When C15 HfZn2 (Fd-3m) is calculated with optB88-vdW//rev-vdW-DF2 (remark: only collinear orders in a small cell were searched), the net magnetic moment per f.u. is 0.68 Bohr magnetons and the maximum local magnetic moment is 0.56 Bohr magnetons.